Computed values

crystal  symmetry  system  theory  remark  result
Nb4C5  I4/m  -  PBEsol+SOC  -  density of states N(E) averaged over approximately EF ± 0.4 eV 0.408 states/eV per atom
trigonal Y3PtAu2In3  P31m, No. 157  neutral yttrium antisite on the indium site, 27-atom host supercell  SCAN+rVV10  -  density of states N(E) averaged over approximately EF ± 0.4 eV 0.478 states/eV per atom
tetragonal CaIr4Zn8  I4/mmm, No. 139  gold atom occupying an iridium lattice site, dopant: Au, 25%  LDA  -  density of states N(E) averaged over approximately EF ± 0.4 eV 0.382 states/eV per atom
tetragonal Co2AuTe4  I4_1/amd, No. 141  -  vdW-DF3-opt1  -  density of states N(E) averaged over approximately EF ± 0.4 eV 0.436 states/eV per atom
orthorhombic Fe4Pt3Ni9  Cmmm, No. 65  neutral iron monovacancy (next to 8 Ni and 4 Pt), 32-atom host supercell  PBEsol  -  density of states N(E) averaged over approximately EF ± 0.4 eV 0.863 states/eV per atom; DOS spin polarization near EF -47.23 %; net μ_spin per cell 34.89 μB; highest spin moment of any atom 3.029 μB
cubic Pt3Bi2Se2  I2_13, No. 199  phosphorus atom occupying a selenium lattice site, 1/8 substitution  HISS  -  density of states N(E) averaged over approximately EF ± 0.4 eV 0.216 states/eV per atom
orthorhombic HfZrMn3Ge4  Fmm2, No. 42  -  LDA  -  density of states N(E) averaged over approximately EF ± 0.4 eV 0.568 states/eV per atom; DOS spin polarization near EF 13.87 %; highest spin moment of any atom 1.855 μB
L12 VIr3  -  palladium atom occupying an iridium lattice site, 1/24 substitution  PBEsol  -  density of states N(E) averaged over approximately EF ± 0.4 eV 0.690 states/eV per atom
trigonal Sr4Ir2O9  P-3m1, No. 164  -  v2-sregTM  -  density of states N(E) averaged over approximately EF ± 0.4 eV 0.341 states/eV per atom; DOS spin polarization near EF -48.12 %; highest spin moment of any atom 1.151 μB
HfV2WN2  P4mm  P substituting for N (next to 4 Hf, 1 V and 1 W), 25% P  MS0  -  density of states N(E) averaged over approximately EF ± 0.4 eV 0.584 states/eV per atom
tetragonal Ca2TiPt3Si4  P-4m2, No. 115  neutral silicon monovacancy (site 2 of 3), 40-atom host supercell  TM  -  density of states N(E) averaged over approximately EF ± 0.4 eV 0.511 states/eV per atom
ScTaRuIr  F-43m  -  AM05  -  density of states N(E) averaged over approximately EF ± 0.4 eV 0.837 states/eV per atom
trigonal Ta7NbN4  P3m1, No. 156  neutral tantalum monovacancy (site 2 of 7), 48-atom host supercell  PBEsol  -  density of states N(E) averaged over approximately EF ± 0.4 eV 0.411 states/eV per atom
Zr2BiO2  I4/mmm  -  optB88-vdW  -  density of states N(E) averaged over approximately EF ± 0.4 eV 0.337 states/eV per atom
cubic MgCu5  F-43m, No. 216  neutral magnesium antisite on the copper site (6-fold site), 48-atom host supercell  AM05  -  density of states N(E) averaged over approximately EF ± 0.4 eV 0.359 states/eV per atom
hexagonal Mg3RhPd2Ga3  P-62m, No. 189  tin atom occupying a magnesium lattice site, 1/9 substitution  r2SCAN  -  density of states N(E) averaged over approximately EF ± 0.4 eV 0.362 states/eV per atom
hexagonal AuZn5  P-62m, No. 189  aluminum atom occupying a zinc lattice site (next to 3 Au and 9 Zn), dopant: Al, 3.33%  HISS  -  density of states N(E) averaged over approximately EF ± 0.4 eV 0.171 states/eV per atom
trigonal Pt2ZnGa2  P-3m1, No. 164  silver atom occupying a platinum lattice site, dopant: Ag, 16.7%  WC  -  density of states N(E) averaged over approximately EF ± 0.4 eV 0.265 states/eV per atom
A15 Ta3Sn  -  -  HISS  -  density of states N(E) averaged over approximately EF ± 0.4 eV 0.710 states/eV per atom
tetragonal HfNi9Si2  P4/mmm, No. 123  neutral hafnium monovacancy, 48-atom host supercell  LDA  -  density of states N(E) averaged over approximately EF ± 0.4 eV 0.817 states/eV per atom
Ba5Ga2Al3Sn  P-6m2  neutral Ga-on-Sn antisite, 44-atom cell  r2SCAN+SOC  doubtful  density of states N(E) averaged over approximately EF ± 0.4 eV 0.440 states/eV per atom
delta-Al3Ni2  P-3m1, No. 164  scandium atom occupying an aluminum lattice site (6-fold site), 1/18 substitution  SCAN  -  density of states N(E) averaged over approximately EF ± 0.4 eV 0.294 states/eV per atom
W2MoAl  P42/mmc  -  PBEsol  -  density of states N(E) averaged over approximately EF ± 0.4 eV 0.405 states/eV per atom
orthorhombic YNbN2  Pnma, No. 62  -  r2SCAN  -  density of states N(E) averaged over approximately EF ± 0.4 eV 0.257 states/eV per atom